r²SCAN+rVV10 gives the reaction [C4H9S]* + Ru(EtCp)(NC4H4) → EtCp* + [C4H9S]Ru(NC4H4) (Ru(EtCp)(NC4H4) = (ethylcyclopentadienyl)(pyrrolyl)ruthenium) at a full inhibitor layer of butanethiol (bound by BuSH → C4H9S* + ½ H2; 5.7 per nm²), less one molecule per cell, on bare Ru(0001) (1.57 nm² cell) (remark: not checked against measurements; an inhibitor lifts off the surface, over an unknown barrier; includes a rearrangement of the surface; the top may be a constrained point on the way into the layer) an energy of the transition state with respect to the separated reactants of 2.56 eV.

ωB97M-V//r²SCAN+rVV10 gives the reaction O-H* + HfCp2Me2 → O-Hf(C5H5)2Me* + CH4 (HfCp2Me2 = bis(cyclopentadienyl)dimethylhafnium) at a full inhibitor layer of trimethoxy(propyl)silane (bound by Si(nPr)(OMe)3 + H* → SiC5H13O2* + CH4O; 2.8 per nm²), less one molecule per cell, on amorphous SiO2 with 4.1 OH per nm² (1.45 nm² cell) (remark: not checked against measurements; one patch of a glass that a learned potential made; the slab has a lower form) an energy of the transition state with respect to the separated reactants of -0.01 eV, an activation barrier from the adsorbed state of 0.88 eV, a ΔETS, inhibited minus uninhibited surface, each at its best site of 0.65 eV, a ΔEr for forming the adsorbed products from the non-interacting reactants of -2.47 eV and an overall reaction energy, separated reactants to separated products of -2.07 eV.

ωB97M-V//r²SCAN+rVV10 gives the reaction [C2F3O2]* + Mo(CO)6 → [C2F3O2]Mo(CO)5* + CO at a full inhibitor layer of CF3COOH (bound by CF3COOH + NH2* → C2O2F3* + NH3; 3.4 per nm²), less one molecule per cell, on amorphous Si3N4 with 4.3×10¹⁴ cm⁻² NH2 and 4.3×10¹⁴ cm⁻² NH (1.16 nm² cell) (remark: not checked against measurements; its edge-sharing tetrahedra may be unusually reactive; one patch of a glass that a learned potential made; the slab has a lower form) an energy of the transition state with respect to the separated reactants of 0.71 eV, an activation barrier from the adsorbed state of 1.43 eV, a ΔEr for forming the adsorbed products from the non-interacting reactants of 0.19 eV and an overall reaction energy, separated reactants to separated products of 0.44 eV.

optB88-vdW//r²SCAN+rVV10 gives the reaction MoCl5 → MoCl4* + Cl* at a full inhibitor layer of trichloro(propyl)silane (bound by Si(nPr)Cl3 + H* → SiC3H7Cl2* + HCl; 2.7 per nm²), less one molecule per cell, on amorphous Al2O3 with 7.2 OH per nm² (1.11 nm² cell) (remark: not checked against measurements; one patch of a glass that a learned potential made; the slab has a lower form) an energy of the transition state with respect to the separated reactants of -0.25 eV, an activation barrier from the adsorbed state of 1.19 eV, a ΔETS, inhibited minus uninhibited surface, each at its best site of 1.33 eV and a ΔEr for forming the adsorbed products from the non-interacting reactants of -0.73 eV.